Simulation summary

| crystal | symmetry | case | method | γ_surf [J/m²] |
|---|---|---|---|---|
| InGaAsBi | R3m | (11-20) surface, 11.0 Å film | DFT (r2SCAN) | 0.46 |